## Cs4SnCl6 in R-3c
r²SCAN+rVV10 results
calculated smallest direct gap including spin–orbit coupling (SOC): 3.78 eV

## Ba2PbCeO6 in R-3
r²SCAN results
shortest Pb–O bond length: 2.18 Å
shortest Ce–O bond length: 2.22 Å
shortest Ba–O bond length: 2.75 Å

## Rb2AgGdCl6 in #225
r²SCAN+rVV10 results
V_zz(Rb): 0.00 ×10²¹ V/m²
V_zz(Ag): 0.00 ×10²¹ V/m²
V_zz(Gd): 0.00 ×10²¹ V/m²
V_zz(Cl): 4.63 ×10²¹ V/m²
chlorine electric field gradient (EFG) asymmetry parameter: 0.00
absolute value of eQV_zz/h at the chlorine nucleus: 9.14 MHz

## ordered TiIn0.5Ga0.5 in #123
r²SCAN results
ε″ (interband, 3 eV): 13
ε″ (interband, 5 eV): 16

## C16H28Cu4I4N4O2S2 in #2
r²SCAN+rVV10 results
bulk modulus: 14 GPa

## Sr3Mg8Zn3 in Immm
r²SCAN results
spectral width of the hyperbolic regime: 0.00 eV
avg. Im ε_inter for λ from 800 to 2500 nm: 47

## Ba12PtAu6 in #148
r²SCAN results
electron occupation of the 5p subshell per barium atom: 6.0
centre of gravity of the occupied Ba 5p states with respect to the Fermi energy: -14.60 eV
electron occupation of the 5d subshell per platinum atom: 9.5
centre of gravity of the occupied Pt 5d states with respect to the Fermi energy: -3.36 eV
electron occupation of the 5d subshell per gold atom: 9.8
centre of gravity of the occupied Au 5d states with respect to the Fermi energy: -4.82 eV

## TlFeCr2O8 in #12
HSE06 results
calculated E_g: 3.0 eV